DFT results

PBEsol predicts that tetragonal CuZnHgBS4 (I-4) (keeping the CuZnHgBSe4 lattice) has a theoretical smallest direct gap of 0.222 eV.

r2SCAN gives trigonal ZrPt2S3Se3 (P3m1) (remark: doubtful: it includes the strain energy of another functional's geometry) an energy of formation of -0.81 eV/atom.

HSE12s gives anti-ThCr2Si2-type Gd2BiO2 ((001) plane strained biaxially by +2%, remaining dimensions unchanged) a net moment of 2.81 μB/atom.

PBEsol predicts that rhombohedral KNbO3 (R3m) (-1% equibiaxial strain in (10-10)) has a static permittivity of 67.5. In the lab, unstrained KNbO3 (perovskite, Amm2) shows a static permittivity of 700 (298 K).

r2SCAN+rVV10 gives CoAsO4 (P2/m) a volume of 10.2 Å³/atom.

vdW-DF-C09 gives orthorhombic Al6P4SbAs (C222) an energy of formation of -0.47 eV/atom.

r2SCAN gives Mg2La2Sb2P (I4/mmm) a volume of 28.0 Å³/atom.

LDA gives AgAuBi8 (C222) a theoretical band gap of 0.00 eV.